{"compound": "PdP", "space_group": "P63/mmc", "method": "DFT-r2SCAN", "modulus of elasticity in shear [GPa]": 40, "Young's modulus [GPa]": 110}
{"compound": "FeNi2Cu", "space_group": "P4/mmm", "method": "DFT-r2SCAN", "modulus of elasticity in shear [GPa]": 80, "Young's modulus [GPa]": 210}
{"compound": "LuW3C", "space_group": "P4/mmm", "method": "DFT-r2SCAN", "modulus of elasticity in shear [GPa]": 122, "Young's modulus [GPa]": 314}
{"compound": "CaHf6TiCo6PtSb7As", "space_group": "R3m", "method": "DFT-r2SCAN", "modulus of elasticity in shear [GPa]": 58, "Young's modulus [GPa]": 149}
{"compound": "YCu3Ga2", "space_group": "P6/mmm", "method": "DFT-r2SCAN", "modulus of elasticity in shear [GPa]": 57, "Young's modulus [GPa]": 146}
{"compound": "α-KAlH4", "method": "r²SCAN+rVV10", "modulus of elasticity in shear [GPa]": 8, "Young's modulus [GPa]": 21}
{"compound": "AgInGeTe4", "space_group": "I-4", "method": "DFT-r2SCAN", "modulus of elasticity in shear [GPa]": 12, "Young's modulus [GPa]": 32}
{"compound": "CdGa2SiP4", "space_group": "I-42m", "method": "DFT-r2SCAN", "modulus of elasticity in shear [GPa]": 50, "Young's modulus [GPa]": 126}
{"compound": "BaLaPd2O4", "space_group": "P4/mmm", "method": "DFT-r2SCAN", "modulus of elasticity in shear [GPa]": 56, "Young's modulus [GPa]": 145}
{"compound": "PbSnPoTe", "space_group": "R3m", "method": "r²SCAN+rVV10", "modulus of elasticity in shear [GPa]": 22, "Young's modulus [GPa]": 55}
{"compound": "KNaSb2Se4", "space_group": "P-1", "method": "r²SCAN+rVV10", "modulus of elasticity in shear [GPa]": 9, "Young's modulus [GPa]": 24}
{"compound": "LuCu6Ta7O22", "space_group": "C2", "method": "r²SCAN+U", "modulus of elasticity in shear [GPa]": 49, "Young's modulus [GPa]": 137}
{"compound": "ZnVO3", "space_group": "Cc", "method": "DFT-r2SCAN", "modulus of elasticity in shear [GPa]": 82, "Young's modulus [GPa]": 210}
{"compound": "CuCo3O7", "space_group": "P-1", "method": "DFT-r2SCAN", "modulus of elasticity in shear [GPa]": 119, "Young's modulus [GPa]": 303}
{"compound": "Cu6AlTa7O22", "space_group": "R-3", "method": "r²SCAN+U", "modulus of elasticity in shear [GPa]": 56, "Young's modulus [GPa]": 156}
{"compound": "NaCu2AsS4", "space_group": "Pmn21", "method": "DFT-r2SCAN", "modulus of elasticity in shear [GPa]": 20, "Young's modulus [GPa]": 54}